Simulation summary

crystal, symmetry, system, theory, result, measured
AsLi2S4Tl, "I-42m, no. 121", under biaxial strain of +1% in the (100) plane, DD-r2SCANH, calculated smallest direct gap 2.946 eV; median energy of the optical transitions 7.155 eV, -
GeSn2S3Se3, R3, on the lattice of HfSn2S3Se3, TASK, calculated smallest direct gap 1.562 eV, -
copper niobium sulfide, "P-43m, no. 215", at the lattice parameters of Cu3VS4, MVS, calculated smallest direct gap 2.307 eV, -
GeN4Sc2Zn, "I-42m, no. 121", at the lattice parameters of ZnIn2GeN4, B1WC, calculated smallest direct gap 3.889 eV, -
Cl7FGe2Ti, "Cm, no. 8", -, r²SCAN, calculated smallest direct gap 1.782 eV, -
AlHfInMgO6, "R3, no. 146", -, LDA, calculated smallest direct gap 3.651 eV, -
sodium tantalum oxide, "Pnma, no. 62", external pressure of 3 GPa, r²SCAN, calculated smallest direct gap 2.879 eV, "NaTaO3 (perovskite, Pnma) at ambient pressure: band gap = 4.0 eV (powder, solid-state synthesis at 850 °C)"
RbKCu2C4, P-4m2, -, r²SCAN, calculated smallest direct gap 2.028 eV, -
Li2MgNa2Te4Zn, "Cm, no. 8", "ε_[010] = +1.2%, uniaxial", HSE06, "calculated smallest direct gap 1.986 eV; hole mass (harmonic mean over directions) 0.559 m_e; energy relative to the unstrained cell 0.529 meV/atom; uniaxial stress, positive in tension 0.514 GPa", -
brookite titania, -, "ε_[100] = +0.75%, uniaxial", mBJ, calculated smallest direct gap 3.209 eV, "unstrained TiO2 (brookite, Pbca): band gap = 3.0 eV"
Ba2GeSe4, "P21/m, no. 11", -, LC-ωPBE, calculated smallest direct gap 7.230 eV, -
AlIn2N3, "Cmc21, no. 36", -, HSEsol, calculated smallest direct gap 2.036 eV, -